Calculated properties

Task: estimate the GGA-PBE result for Sc2BC2 (I4/mmm).
Answer: volume per atom 11.8 Å³ per atom

In the lab, SiO2 (phase not stated) shows a band gap of 9.0 eV (indirect).
Q: What does HSE06@PBE give for beta-cristobalite SiO2 (I-42d)?
A: The calculated largest E_g near the Fermi energy is 7.727 eV and the calculated energy gap between occupied and unoccupied states is 7.727 eV.